Compound	Symmetry	Case	Theory	Remark	Result
HfZrO4	Pc	Y on Hf's site next to interstitial H, polar orthorhombic phase, Hf and Zr in alternate (001) planes, charge -1, spin 1/2, about C1 symmetry, nucleus: Y with 7 O at 2.16 to 2.38 Å and 1 H at 2.41 Å, part of the defect, 3.39 Å from the atom with the most spin	r2SCAN on HSE06 geometries	this charge is never the stable one	Voronoi spin population of the atom 0.020 electrons
HfSiO4	I41/amd	Si on Hf's site next to Ti on Hf's site, charge +1, spin 1/2, about C1 symmetry, nucleus: Ti with 7 O at 1.88 to 2.17 Å, part of the defect, 5.41 Å from the atom with the most spin	PBEsol on HSE06 geometries	-	Voronoi spin population of the atom -0.001 electrons
zinc-blende Si0.5Ge0.5	F-43m	manganese interstitial defect (Mn_i), an ordered alloy, charge +2, spin 5/2, about Td symmetry, nucleus: Mn with 4 Si at 2.51 to 2.52 Å and 6 Ge at 2.83 Å, part of the defect and with the most spin	DD-PBE0 on HSE06 geometries	-	Voronoi spin population of the atom 3.888 electrons
4H-carborundum	-	boron–aluminum defect pair (B_C–Al_Si), 4H polytype, charge +1, spin 1/2, on the hexagonal site of Si and the quasi-cubic site of C, about Cs symmetry, nucleus: Si with 3 C at 1.87 to 1.90 Å and 1 B at 1.93 Å, 1.93 Å from the atom with the most spin	HSE	this charge is never the stable one; probably depends on the cell's size	Voronoi spin population of the atom 0.000 electrons; Ns↑ − Ns↓ in the atom's PAW sphere -0.001 electrons; PAW-sphere p spin population of the atom -0.003 electrons; integrated d spin density inside the atomic PAW sphere 0.004 electrons
diamond cubic Si	Fd-3m	Sn on Si's site next to interstitial Cu, charge 0, spin 1/2, about C2v symmetry, nucleus: Sn with 4 Si at 2.53 to 2.59 Å and 1 Cu at 2.77 Å, part of the defect, 2.77 Å from the atom with the most spin	HSE	probably depends on the cell's size	Voronoi spin population of the atom 0.007 electrons; Ns↑ − Ns↓ in the atom's PAW sphere 0.005 electrons; PAW-sphere p spin population of the atom -0.001 electrons; integrated d spin density inside the atomic PAW sphere 0.003 electrons
hexagonal lanthanum(III) oxide	P-3m1	copper-for-lanthanum substitution (Cu_La), charge -1, spin 1/2, about Cs symmetry, nucleus: La with 7 O at 2.33 to 2.95 Å, 4.01 Å from the atom with the most spin	HSE	-	Voronoi spin population of the atom 0.003 electrons; PAW-sphere p spin population of the atom 0.001 electrons; integrated d spin density inside the atomic PAW sphere 0.001 electrons
α-quartz silicon dioxide	-	zirconium–carbon defect pair (Zr_Si–C_Si), charge +1, spin 1/2, about C1 symmetry, nucleus: Si with 4 O at 1.60 to 1.68 Å, 1.68 Å from the atom with the most spin	PBEsol on HSE06 geometries	-	Voronoi spin population of the atom -0.009 electrons
beta-trisilicon tetranitride	-	germanium–carbon defect pair (Ge_Si–C_Si), charge -1, spin 1/2, about C1 symmetry, nucleus: Si with 4 N at 1.73 to 1.77 Å, 2.99 Å from the atom with the most spin	DD-PBE0 on HSE06 geometries	-	Voronoi spin population of the atom 0.022 electrons